With r2SCAN shifted to the HSE06 gap, we obtain for the sodium radium rhodium fluoride NaRaRhF6 [P312] an index of refraction at 589 nm for light polarized perpendicular to the c-axis of 1.52 and an index of refraction along c at a wavelength of 589 nm of 1.53.
With r2SCAN shifted to the HSE06 gap, we obtain for SrTcO4F [C2/m] a refractive index n along [010] at λ = 589 nm of 1.79, an index of refraction at 3° to the a-axis for a wavelength of 589 nm of 1.82 and an index of refraction at 589 nm almost perpendicular to the ab-plane of 1.84.